Crystal	Symmetry	Case	Functional	V/N [Å³/atom]
hexagonal AgCuAl<sub>2</sub>O<sub>4</sub>	P-6m2, hexagonal	(0001) plane strained biaxially by +1%	r2SCAN	11
cubic ZnCdGa<sub>4</sub>O<sub>8</sub>	F-43m, cubic	-	PBEsol	11